Q: What does HSE06 give for K on B's site in Al7BN8 in Cm (an ordered alloy)?
A: The dNN(K–N) at q = +4 is 2.42 Å, the displacement of K from the lattice site in charge state +4 is 1.06 Å, the dNN(K–N) at q = +3 is 2.53 Å, the displacement of K from the lattice site in charge state +3 is 0.95 Å, the dNN(K–N) at q = +1 is 2.38 Å and the displacement of K from the lattice site in charge state +1 is 0.08 Å.